Calculations on AgAuCl4 [I-4] with r2SCAN (remark: or more) yield a largest principal value of the conduction-band effective mass tensor of 50 m_e and a maximum electron or hole effective mass over all directions (r2SCAN) of 50 m_e.